Tb2Mo3Si4 (P21/c), (010) surface, 3.4 Å film; DFT-r2SCAN; total magnetic moment per atom 1.40 μ_B/atom
NbGe, thin (001)-oriented layer, around 10 angstroms thick, outermost niobium swapped out for manganese; MS-PBEl; total magnetic moment per atom 0.41 μ_B/atom